Computed values

| Crystal | Space group | Method | Elongation of the Wulff polyhedron | Flatness of the equilibrium crystal shape | Dominant facet family's share of the equilibrium crystal shape (ECS) area [%] | Weighted surface energy of the Wulff shape [J/m^2] | Energy of formation of a 5 nm nanocrystal [eV per atom] | Sphericity of the Wulff shape |
|---|---|---|---|---|---|---|---|---|
| Y3IrO | Cmcm | DFT-r2SCAN | 1.02 | 1.18 | 35 | 1.047 | -1.514 | 0.94 |